First-principles data

We ran DFT (r2SCAN) on laffittite (AgHgAsS$_{3}$) and found that its elastic constant C$_{46}$ is -6.2 GPa.
When Cu$_{3}$TaSe$_{2}$S$_{2}$ [Cmm2] is calculated with DFT (r2SCAN), the elastic constant C$_{44}$ is 20.1 GPa, the elastic constant C$_{55}$ is 19.7 GPa and the elastic constant C$_{66}$ is 36.2 GPa.
When CeZrF$_{7}$ [P2$_{1}$] is calculated with r²SCAN+U and HSE06, the elastic constant C$_{11}$ is 82.2 GPa, the elastic constant C$_{12}$ is 52.6 GPa, the elastic constant C$_{13}$ is 24.8 GPa, the elastic constant C$_{22}$ is 58.0 GPa, the elastic constant C$_{23}$ is 17.1 GPa and the elastic constant C$_{33}$ is 113 GPa.
When InAlSb$_{2}$ [I$\bar{4}$2d] is calculated with r²SCAN+rVV10 and r²SCAN, the elastic constant C$_{11}$ is 76.3 GPa, the elastic constant C$_{12}$ is 39.6 GPa, the elastic constant C$_{13}$ is 39.8 GPa, the elastic constant C$_{33}$ is 76.4 GPa, the elastic constant C$_{44}$ is 35.2 GPa and the elastic constant C$_{66}$ is 35.2 GPa.
When BaZn2(BO3)2 [P212121] is calculated with DFT (r2SCAN), the elastic constant C$_{11}$ is 161 GPa, the elastic constant C$_{12}$ is 53.8 GPa, the elastic constant C$_{13}$ is 58.5 GPa, the elastic constant C$_{22}$ is 77.6 GPa, the elastic constant C$_{23}$ is 75.0 GPa and the elastic constant C$_{33}$ is 119 GPa.
We ran DFT (r2SCAN) on brownmillerite Ca$_{2}$Al$_{2}$O$_{5}$ and found that its elastic constant C$_{44}$ is 73.7 GPa, its elastic constant C$_{55}$ is 97.3 GPa and its elastic constant C$_{66}$ is 108 GPa.
We ran r²SCAN+rVV10 and r²SCAN on C$_{2}$H$_{6}$KN$_{4}$O$_{4}$P [Fdd2] and found that its elastic constant C$_{11}$ is 48.1 GPa, its elastic constant C$_{12}$ is 22.8 GPa, its elastic constant C$_{13}$ is 28.5 GPa, its elastic constant C$_{22}$ is 72.8 GPa, its elastic constant C$_{23}$ is 17.7 GPa and its elastic constant C$_{33}$ is 39.4 GPa.
We ran DFT (r2SCAN) on PtF$_{4}$ [Fdd2] and found that its elastic constant C$_{11}$ is 82.3 GPa, its elastic constant C$_{12}$ is 53.2 GPa, its elastic constant C$_{13}$ is 25.4 GPa, its elastic constant C$_{22}$ is 92.6 GPa, its elastic constant C$_{23}$ is 31.7 GPa and its elastic constant C$_{33}$ is 37.6 GPa.
We ran r²SCAN and PBEsol+U on FeZr$_{2}$S$_{4}$ [Cm] and found that its elastic constant C$_{11}$ is 99.5 GPa, its elastic constant C$_{12}$ is 41.8 GPa, its elastic constant C$_{13}$ is 50.7 GPa, its elastic constant C$_{22}$ is 160 GPa, its elastic constant C$_{23}$ is 31.4 GPa and its elastic constant C$_{33}$ is 129 GPa.
When Zr3O3N2 [Cm] is calculated with DFT (r2SCAN), the elastic constant C$_{44}$ is 108 GPa, the elastic constant C$_{55}$ is 81.9 GPa, the elastic constant C$_{66}$ is 31.8 GPa, the elastic constant C$_{15}$ is 6.3 GPa, the elastic constant C$_{25}$ is 2.8 GPa and the elastic constant C$_{35}$ is 0.8 GPa.
We ran DFT (r2SCAN) on 6H-ZnS [P63mc] and found that its elastic constant C$_{11}$ is 130 GPa, its elastic constant C$_{12}$ is 60.1 GPa, its elastic constant C$_{13}$ is 45.3 GPa, its elastic constant C$_{33}$ is 148 GPa and its elastic constant C$_{44}$ is 30.6 GPa.
When MgAl$_{2}$Te$_{4}$ [I$\bar{4}$] is calculated with r²SCAN+rVV10 and r²SCAN, the elastic constant C$_{11}$ is 46.1 GPa, the elastic constant C$_{12}$ is 20.0 GPa, the elastic constant C$_{13}$ is 27.5 GPa, the elastic constant C$_{33}$ is 46.6 GPa, the elastic constant C$_{44}$ is 25.9 GPa and the elastic constant C$_{66}$ is 21.0 GPa.